Calculations on orthorhombic SrTaNO2 (Pmc2_1) (uniaxial strain ∥ [010]: +2%) with TPSS yield a calculated band gap of 1.1 eV. Experiment gives unstrained SrTaNO2 (perovskite, I4/mcm) an optical gap of 2.2 eV (diffuse reflectance). With MS-PBEl, we obtain for Ti3Mo4 (I4/mmm) a calculated band gap of 0.0 eV. With HSE12, we obtain for monoclinic Lu6O3N2 (C2/m) (+0.75% (100) biaxial strain) a calculated band gap of 0.0 eV. With r2SCANh, we obtain for trigonal Hf4SnS5Se5 (P3m1) a calculated band gap of 1.1 eV. With GW (G₀W₀@r2SCAN), we obtain for Pb2Mg2SeTe3 (P-4m2) a calculated band gap of 1.1 eV. With DFT-r2SCAN, we obtain for TiSi2O6 (C2) (+3.6% shear strain between [001] and [010]) a calculated band gap of 4.7 eV. With SG4, we obtain for Au15AgSn4 (P4/mmm) a calculated band gap of 0.0 eV. Calculations on rhombohedral Ru2CoAl4 (R-3m) with DFT-HSE06 yield a calculated band gap of 0.0 eV. Calculations on SiO2 (P6222) (-0.8% uniaxial strain along [0001]) with HSE06@PBE yield a calculated band gap of 7.5 eV. In experiments on unstrained SiO2 (phase not stated), the band gap is 9.0 eV (indirect). Calculations on hexagonal RbKLiSb (P-6m2) with DFT-HSE06 yield a calculated band gap of 1.0 eV. Calculations on trigonal IrGe4 (P3_121) with DFT-PBEsol yield a calculated band gap of 0.0 eV. Calculations on tetragonal HfWO4 (P4/nmm) with DFT-HSE06 yield a calculated band gap of 0.0 eV.